DFT results

2D heterostructure ZrS3/Cu2WS4 by r2SCAN+rVV10 with HSE06 band edges (remark: this method failed a lab check: barrier for holes) -> ΔE_v (Cu2WS4 relative to ZrS3) 0.272 eV
2D heterostructure MoTe2/WSi2N4 by r2SCAN+rVV10 with HSE06 band edges (remark: this method failed a lab check: barrier for holes) -> ΔE_v (WSi2N4 relative to MoTe2) -0.666 eV
SnSe on GaSe by r2SCAN+rVV10 with HSE06 band edges (remark: this method failed a lab check: barrier for holes) -> ΔE_v (GaSe relative to SnSe) -1.661 eV
2D heterostructure GeBi2Te4/PtS2 by r2SCAN+rVV10 with HSE06 band edges (remark: this method failed a lab check: barrier for holes) -> ΔE_v (PtS2 relative to GeBi2Te4) -1.402 eV
2D heterostructure W0.75Mo0.25S2/MoSeTe by r2SCAN+rVV10 with HSE06 band edges (remark: this method failed a lab check: barrier for holes) -> ΔE_v (MoSeTe relative to W0.75Mo0.25S2) 0.923 eV
MoSeTe on MoTeS by r2SCAN+rVV10 with HSE06 band edges (remark: unreliable, as it has next to no gap; this method failed a lab check: barrier for holes) -> ΔE_v (MoTeS relative to MoSeTe) -1.091 eV
2D heterostructure W0.25Mo0.75S2/ZrSSe by r2SCAN+rVV10 with HSE06 band edges (remark: this method failed a lab check: barrier for holes) -> ΔE_v (ZrSSe relative to W0.25Mo0.75S2) -0.151 eV
WSi2N4 on Mo0.75W0.25Te2 by r2SCAN+rVV10 with HSE06 band edges (remark: this method failed a lab check: barrier for holes) -> ΔE_v (Mo0.75W0.25Te2 relative to WSi2N4) 0.753 eV
Mo0.5W0.5S2 on WTeS by r2SCAN+rVV10 with HSE06 band edges (remark: this method failed a lab check: barrier for holes) -> ΔE_v (WTeS relative to Mo0.5W0.5S2) 0.046 eV
PtTeSe on WTeS by r2SCAN+rVV10 with HSE06 band edges (remark: this method failed a lab check: barrier for holes) -> ΔE_v (WTeS relative to PtTeSe) -0.368 eV
2D heterostructure WTeSe/MoSe2 by r2SCAN+rVV10 with HSE06 band edges (remark: this method failed a lab check: barrier for holes) -> ΔE_v (MoSe2 relative to WTeSe) -0.203 eV
2D heterostructure PtTeS/MoSe2 by r2SCAN+rVV10 with HSE06 band edges (remark: this method failed a lab check: barrier for holes) -> ΔE_v (MoSe2 relative to PtTeS) 0.680 eV
2D heterostructure PtSeS/W0.25Mo0.75Te2 by r2SCAN+rVV10 with HSE06 band edges (remark: this method failed a lab check: barrier for holes) -> ΔE_v (W0.25Mo0.75Te2 relative to PtSeS) 1.569 eV
2D heterostructure GeSe/phosphorene by r2SCAN+rVV10 with HSE06 band edges (remark: this method failed a lab check: barrier for holes) -> ΔE_v (phosphorene relative to GeSe) -0.347 eV
2D heterostructure MgAl2S4/antimonene by r2SCAN+rVV10 with HSE06 band edges (remark: this method failed a lab check: barrier for holes) -> ΔE_v (antimonene relative to MgAl2S4) 1.123 eV
MoO3 on GaSe by r2SCAN+rVV10 with HSE06 band edges (remark: unreliable, as it has next to no gap; this method failed a lab check: barrier for holes) -> ΔE_v (GaSe relative to MoO3) 2.371 eV
2D heterostructure GaSe/BiI3 by r2SCAN+rVV10 with HSE06 band edges (remark: this method failed a lab check: barrier for holes) -> ΔE_v (BiI3 relative to GaSe) -0.468 eV
2D heterostructure InSe/SnS2 by r2SCAN+rVV10 with HSE06 band edges (remark: this method failed a lab check: barrier for holes) -> ΔE_v (SnS2 relative to InSe) -0.906 eV
2D heterostructure InSe/WSeS by r2SCAN+rVV10 with HSE06 band edges (remark: this method failed a lab check: barrier for holes) -> ΔE_v (WSeS relative to InSe) 0.541 eV
2D heterostructure InSe/BiOBr by r2SCAN+rVV10 with HSE06 band edges (remark: this method failed a lab check: barrier for holes) -> ΔE_v (BiOBr relative to InSe) -1.469 eV
MoS2 on ZrSe2 by r2SCAN+rVV10 with HSE06 band edges (remark: this method failed a lab check: barrier for holes) -> ΔE_v (ZrSe2 relative to MoS2) 0.266 eV
PbBi2Te4 on In2Se3-oct by r2SCAN+rVV10 with HSE06 band edges (remark: this method failed a lab check: barrier for holes) -> ΔE_v (In2Se3-oct relative to PbBi2Te4) -1.181 eV
PbI2 on WSi2N4 by r2SCAN+rVV10 with HSE06 band edges (remark: this method failed a lab check: barrier for holes) -> ΔE_v (WSi2N4 relative to PbI2) 1.111 eV
CdI2 on BiI3 by r2SCAN+rVV10 with HSE06 band edges (remark: this method failed a lab check: barrier for holes) -> ΔE_v (BiI3 relative to CdI2) -0.142 eV